Calculated properties

- MoIrPt (I4mm, tetragonal): LDA resistivity–mean free path product in the basal plane 5.200 10⁻¹⁶ Ω m², ρλ along the c-axis 19.88 10⁻¹⁶ Ω m²